With DFT-HSE06, we obtain for Al2TeSSe (Cc) (remark: doubtful: it includes the strain energy of another functional's geometry) a mixing energy relative to Al₂S₂Se and Al₂Te₂Se in the I41md structure of 1.190 meV/atom.